Simulation summary

Calculations on Ca2Ge3O8 (C2/m) (wavelength: 193, thickness: 2000, diameter: 80, bias: 5, gap: G0W0, bands: semilocal) with AMSET (on r2SCAN's bands) yield an electron drift mobility in the photodiode of 122.5 cm2/V·s and a mobility μ_p of holes in the photodiode material of 4.0 cm2/V·s.

Calculations on Hg2TeO5 (Pna21) (wavelength: 248, thickness: 2000, diameter: 50, bias: 3, gap: HSE06, bands: semilocal, electron mobility: 100, permittivity: 15) with a device simulation on DFT inputs (remark: with an input set by hand) yield an electron drift mobility in the photodiode of 100.0 cm2/V·s.